DFT results

r²SCAN with HSE06 band edges gives Ir on the Ti site (Ir_Ti) in rhombohedral BTO (remark: spin-orbit coupling matters here, and is left out; less sure for a partly filled d or f shell; a charge may not be stable; the host's gap is unsure) a (+4/+3) charge transition level above the VBM of 0.47 eV, a (+4/+3) charge transition level below the CBM of 3.49 eV, a (+2/+1) charge transition level above the VBM of 1.75 eV, a (+2/+1) charge transition level below the CBM of 2.21 eV, a (+1/0) charge transition level above the VBM of 1.93 eV and a (+1/0) charge transition level below the CBM of 2.03 eV.
r²SCAN with a full core hole gives an O atom (neighbours Ga at 1.89 Å (which has 4 O), In at 2.13 Å (5 O), In at 2.27 Å (5 O), In at 2.32 Å (5 O)) in a-In–Ga–Zn–O with cation ratio In:Ga:Zn = 2:2:1 (defect-free, quenched sample 7, 1 eV broadening, energy scale calibrated to ZnO's measured peak) (remark: not checked against measurements; a learned potential made the glass) a cross section at the 1st of 3 maxima in the O K-edge NEXAFS spectrum of 1.26 Mb, a σ_peak (O K-edge, 2nd of 3 peaks) of 0.68 Mb and a photoabsorption cross-section σ at the 3rd of 3 O K-edge peaks of 0.67 Mb.